DFT results

GGA-PBEsol gives the (112̄0) face of ordered Ba₀.₅Sr₀.₂₅Ca₀.₂₅ in R3m, No. 160 (6.2 Å thin film) (remark: doubtful: the cells may differ in a second way, such as a distortion that only some of them made, so their differences needn't come from the stated change) a surface energy of 0.42 J/m².
r²SCAN predicts that the (001) face of CoRh₄V₄ in I4/mmm, No. 139 (3.6 Å thin film) has a surface energy of 2.69 J/m².
r²SCAN gives the (10-10) surface of CdZn2S2Se in P63mc (10.3 Å film) a surface energy of 0.38 J/m².
GGA-PBEsol predicts that the (101̄0) face of AcHO in R3̄m, No. 166 (3.6 Å thin film) has a surface energy of 0.91 J/m².